O_i near the a-HfO2/a-InGaZn4O7 interface, 1.9 Å from interface 1 in a-HfO2, coordinated by 2 Hf and 1 O in the +2 charge state and by 4 Hf in the -2 charge state
functional: TASK
remark: one site in one model; shallow levels aren't counted
stable charge with the Fermi level at the VBM of amorphous InGaZn4O7: 1 e
stable charge with the Fermi level at the CBM of amorphous InGaZn4O7: -2 e